Computed values

compound & system & method & remark & result \\
\hline
amorphous gallium-zinc oxide (1:1 Ga:Zn) & H atom (neighbours Ga at 1.60 Å (which has 3 O), Ga at 2.02 Å (3 O); nearest O at 2.60 and 2.70 Å) at an O vacancy holding one H (charge 0; as H on metal; the missing O was bonded to 2 Ga and 2 Zn; nearest metals Ga at 1.7 Å, Ga at 1.9 Å, Zn at 2.2 Å, Zn at 2.4 Å and Zn at 3.5 Å) & r2SCAN & not checked against measurements; a learned potential made the glass; this form is never the stable one in HSE06 & isotropic hyperfine constant A_iso of ¹H 74.8 MHz; smallest-magnitude principal value of the ¹H hyperfine tensor 68.2 MHz; ¹H HFCC (intermediate-magnitude principal component) 70.0 MHz; ¹H HFCC (largest-magnitude principal component) 86.1 MHz \\
amorphous Ga-Zn oxide (Ga:Zn = 5:1) & H that isn't a hydroxyl's at an O vacancy holding one H (charge 0; with one electron trapped on metals) & LAK on r2SCAN geometries & not checked against measurements; a learned potential made the glass; such forms are almost never the stable ones; some sites may ionize in a larger cell; some sites aren't minima in HSE06 & site-averaged isotropic hyperfine constant of ¹H (32 sites) 89 MHz; minimum isotropic ¹H HFCC across 32 sites -2.0 MHz; maximum isotropic ¹H hyperfine coupling constant over 32 sites 265 MHz; standard deviation (1σ) of the ¹H isotropic hyperfine coupling constant over 32 sites 80 MHz; isotropic ¹H hyperfine coupling, mean over the 5 sites where it's bonded to 1 Ga 27 MHz; isotropic ¹H hyperfine coupling, mean over the 16 sites where it's bonded to 2 Ga 92 MHz \\